compound & symmetry & system & functional & remark & result \\
\hline
bare monoclinic HfO2(-111) & - & Si atom (in H6NSi2; bonded to 3 H and N; one of 2 alike) of reacted trisilylamine (split into SiH3 (on O) and H6NSi2 (on Hf)), coverage 0.76 per nm² & HSE06 ΔSCF on r²SCAN+rVV10 geometries & its lab check passed, but had no case like this; other products may be lower & Si 2p3/2 XPS binding energy referred to the vacuum level of the surface before adsorption and calibrated to a single measured peak 106.04 eV \\
180° domain wall on the (21-30) plane in wurtzite ZnO & - & stepped IDB* (a kink each 2½ cells), propagating through movement of those kinks, under +2% c-plane biaxial strain & HSE06 on r²SCAN+rVV10 geometries & not checked against measurements & DW energy 144.9 mJ/m²; domain-wall motion barrier per unit wall area 66.3 mJ/m² \\
gaseous Hf(O)H & - & name: hydridooxohafnium & B2GP-PLYP-D3(BJ)//ωB97X-D3(BJ) & not checked against measurements & first vertical ionization energy 7.40 eV; adiabatic ionization energy (rearranged cation) 7.47 eV; vertical electron affinity 1.37 eV; AEA 1.42 eV; VDE (anion) 1.46 eV \\
wurtzite AlN & P63mc & O on N's site next to a vacancy of N, charge -1, spin 1/2, about Cs symmetry, nucleus: Al with 2 N at 2.01 to 2.02 Å and 1 Al at 2.61 Å, with the most spin & DD-PBE0 on HSE06 geometries & - & aluminum-27 nuclear quadrupole coupling eQV_zz/h -5.86 MHz; Voronoi atomic spin population ρ 0.224 electrons \\